Computed values

monoclinic ZrO2 in P21/c, N on O's site next to Sr on Zr's site, charge +2, spin 1/2, on the O site with 3 Zr at a mean 2.09 Å, about C1 symmetry; HSE06 hybrid DFT; N↑ − N↓ summed over all N atoms 0.65 electrons; N↑ − N↓ summed over all O atoms 0.34 electrons; N↑ − N↓ summed over all Sr atoms 0.00 electrons; N↑ − N↓ summed over all Zr atoms 0.01 electrons